First-principles data

crystal  symmetry  system  functional  calculated band gap [eV]
CaCuSb  P63/mmc  -  r2SCAN  0.00
intermetallic LaPtZnAl₂  I4mm  on the lattice of SrPtZnAl2  HSE06  0.00
Hg7S4Se3  R3m  -  r2SCAN  0.00
CuF₆Sb  R3̄  -  HSE06  0.00